DFT results

P replacing O in YAG (yttrium aluminium garnet) [Ia-3d] was studied in G₀W₀@r2SCAN + r2SCAN relaxation energies (remark: the host's gap may be too narrow; not converged with the cell's size; not checked against measurements), where its E(+1/0) - E_VBM equals 4.28 eV and its E(0/-1) - E_VBM equals 4.38 eV.
perovskite CaHfO3 ((110) film at +2% biaxial strain, space group Pnma) was studied in r2SCAN+rVV10 (remark: not checked against measurements), where its average Ca bond length equals 2.457 Å, its minimum first-shell bond length R_min of Ca equals 2.331 Å, its Ca effective coordination number equals 6.4, its maximum Ca displacement from the ideal position equals 0.31 Å, its average Hf bond length equals 2.087 Å and its minimum first-shell bond length R_min of Hf equals 2.073 Å.
Within HSE06 on r2SCAN geometries, diamond (Fd-3m) with 1.56% of the C atoms replaced by N (2.8×10²¹ cm⁻³) (periodically repeated neutral impurity with 3m point symmetry, at the pure host's r2SCAN lattice constants, SOC not included) (remark: not checked against measurements) is found to have a net magnetic moment per dopant of 1 μ_B, a magnetic moment of the nitrogen atom of 0.18 μ_B and a magnetic moment on the atoms neighboring N of 0.41 μ_B.
Within r²SCAN, a free-standing [111] NW (diameter 0.42 nm) of cubic PtAl [P2_13] (wire stoichiometry Al4Pt4, 8 atoms in the 1D unit cell) (remark: partly reconstructed from the ideal cut) is found to have a mean relative bond-length change Δd/d0 on relaxing the ideal bulk-truncated structure of -1.3 % and a greatest width of the nanowire between atomic centres of 4.0 Å.
The reaction Si (adatom) + Ge (top layer) → Si (top layer) + Ge (adatom) (incorporation of an adatom) on clean Ge(001)-(2×1) surface (2.56 nm² slab cell) was studied in HSE06-D3(BJ)//r2SCAN+rVV10 (remark: not checked against measurements), where its E_inc (negative = favorable) equals -0.27 eV.
an O vacancy with added 2 Cl near the interface of amorphous SiO2 on amorphous InGaZnO4 (model 2) (0.5 Å into the amorphous InGaZnO4 from interface 1) was studied in HSE (remark: one site in one model; includes a wider rearrangement of the stack; a lower structure may be missing; not checked against measurements), where its passivation energy with respect to molecular Cl2 for EF at midgap of amorphous InGaZnO4 (exothermic < 0) equals -1.05 eV and its passivation reaction energy ΔE (reactants 2 HCl, product H2, negative if exothermic), EF at amorphous InGaZnO4 midgap equals 0.91 eV.
Interstitial molybdenum atom at the Frank partial dislocation bounding an extrinsic stacking fault in cubic elemental silicon [Fd-3m] (Burgers vector 1/3⟨111⟩, line along ⟨110⟩, fault plane (111), core structure: 5/7 ring, with every atom fourfold, one defect per 15.4 Å of line) was studied in HSE06 on r2SCAN geometries (remark: not checked against measurements), where its ground-state charge of the core-segregated defect with EF at the middle of the band gap equals 0.00 e, its thermodynamically stable defect charge state in bulk, midgap Fermi level equals 0.00 e, its +1/0 charge-state transition energy at the dislocation core, referenced to the bulk valence band edge equals 0.30 eV and its Fermi level above the bulk VBM at which the defect in the bulk changes between charge states +1 and 0 equals 0.31 eV.
The reaction Ga(CH3)3(g) → Ga(CH3)2* + CH3* (dissociative adsorption; Ga(CH3)2 goes to the N rest atom and CH3 to the Ga adatom) at an adatom and the nearest rest atom (bare Ga and bare N) on clean GaN(000-1)-(2×2) surface with Ga adatoms (1.05 nm² slab cell) was studied in rev-vdW-DF2//r2SCAN+rVV10 (remark: not checked against measurements), where its E_ads of the unreacted molecule (negative = bound) equals -1.77 eV and its E(product) − E(separated reactants) equals -3.11 eV.
An O atom (bonded to 2 In and 1 Ga; 3.37 Å from the defect) at interstitial H (charge +1; as a hydroxyl; nearest metals In at 2.8 Å, In at 2.8 Å, Ga at 2.8 Å, In at 2.9 Å and Ga at 2.9 Å) in underdense amorphous InGaZnO4 of density 4.75 g/cm³ was studied in r²SCAN (remark: such values missed their lab check; a learned potential made the glass), where its nuclear quadrupole coupling constant C_Q of ¹⁷O equals 4.37 MHz and its asymmetry ηQ of the quadrupole coupling tensor equals 0.88.
Within r2SCAN+rVV10, a tetragonal PbTiO3(001) film (space group P4mm) between two short-circuited RuO2-terminated SrRuO3(001) electrodes (17 cation planes thick, ending in PbO, cubic perovskite SrRuO3 strained to fit the film, abrupt single-domain model, with Ba in place of all the outermost cations at its top interface, polarized toward the top interface, at the interface that the polarization points toward) (remark: not checked against measurements) is found to have a number of contacts per unit area between film O and electrode Ru atoms of 6.6 per nm², a shortest contact distance between film O and electrode Ru atoms of 2.15 Å, a mean separation of film O and electrode Ru atoms in contact across the interface of 2.15 Å, a number of contacts per unit area between film Ba and electrode O atoms of 26.6 per nm², a shortest contact distance between film Ba and electrode O atoms of 2.73 Å and a mean separation of film Ba and electrode O atoms in contact across the interface of 2.73 Å.
Within r²SCAN, an O atom (bonded to 1 In, 1 Ga and 1 Zn at 1.85 to 2.10 Å) in amorphous In-Ga-Zn oxide (In:Ga:Zn = 2:2:1) (defect-free, quenched sample 3) (remark: such values missed their lab check; a learned potential made the glass) is found to have a nuclear quadrupole coupling constant C_Q of ¹⁷O of 5.03 MHz and an asymmetry ηQ of the quadrupole coupling tensor of 0.04.
Within transition-state theory on r2SCAN+rVV10, MoO2Cl2 adsorbed on a full inhibitor layer of methanesulfonic acid (bound by MeSO3H + OH* → CH3SO3* + H2O; 3.4 per nm²), less one molecule per cell, on amorphous SiO2 with 4.1 OH per nm² (1.45 nm² cell) (remark: not checked against measurements; one patch of a glass that a learned potential made; the slab has a lower form; with estimated vibrations) is found to have a molecular desorption activation energy from the local Arrhenius slope at 400 °C of 0.57 eV, a log10(ν_des / s⁻¹) for desorption of the intact molecule at 400 °C of 16.4, a log10 of the rate constant for non-dissociative desorption in s⁻¹ at 250 °C of 10.9, a log10 of the rate constant for non-dissociative desorption in s⁻¹ at 400 °C of 12.2 and a log10 of the rate constant for non-dissociative desorption in s⁻¹ at 550 °C of 12.9.
Within transition-state theory on optB88-vdW//r2SCAN+rVV10, the reaction Ru(dmbd)(CO)3 → Ru(dmbd)(CO)2* + CO* (Ru(dmbd)(CO)3 = tricarbonyl(2,3-dimethylbutadiene)ruthenium) at a full inhibitor layer of acetic acid (bound by AcOH → C2H3O2* + ½ H2; 6.7 per nm²), less one molecule per cell, on clean copper (111) surface (1.48 nm² slab cell, gas phase at 10 Pa) (remark: not checked against measurements; a higher saddle may lie on the way; a product has no bond to the surface, and might desorb; a surface atom is drawn up, over an unknown barrier; an unconfirmed saddle; the product can fall back, so it assumes a further step that takes 1 s; with estimated vibrations) is found to have a lg(r_net / s⁻¹) per site, competing pathways excluded, T = 150 °C of -23.6, a lg(r_net / s⁻¹) per site, competing pathways excluded, T = 250 °C of -22.3 and a lg(r_net / s⁻¹) per site, competing pathways excluded, T = 350 °C of -21.3.
the bond-breaking step that turns adsorbed C2H6 into adsorbed C2H5 plus hydrogen adatom on Al/Rh-terminated RhAl(110) was studied in optB88-vdW//rev-vdW-DF2 (remark: the same calculation in rev-vdW-DF2 missed its lab check), where its transition-state energy relative to the adsorbed reactant equals 0.91 eV and its transition-state energy referenced to the vapour-phase reactant equals 0.62 eV.
the 180° domain wall on (11-20) in wurtzite Al0.833Mg0.083Ti0.083N (the armchair inversion boundary, one random arrangement of 240 sites) was studied in r2SCAN+rVV10, where its a-axis lattice parameter (single domain) equals 3.144 Å and its monodomain lattice parameter c equals 4.990 Å.
rhombohedral Nb2CS2 [R-3m] (r²SCAN geometry) was studied in PBEsol + Boltzmann transport with a constant relaxation time (remark: the same calculation in r2SCAN missed its lab check on Hall coefficients for a constant mean free path; without dispersion, so weakly bound layers or chains may lie too far apart; the mean Hall coefficient's sign depends on the scattering that is assumed; so anisotropic that a polycrystal's value can lie far from the mean), where its initial slope dρ_H/dB of the ordinary Hall resistivity for B ∥ a at 295 K (negative if electron-like) equals 0.810 ×10⁻¹⁰ m³/C, its normal Hall coefficient at 295 K in a weak magnetic field parallel to c (negative for n-type conduction) equals -3.03 ×10⁻¹⁰ m³/C and its orientationally averaged weak-field ordinary Hall coefficient at 295 K equals -0.469 ×10⁻¹⁰ m³/C.